Calculated properties

tetragonal Mg₃Sc₄Hf (P4/mmm, No. 123) was studied in rVV10, where its theoretical electronic band gap equals 0.00 eV.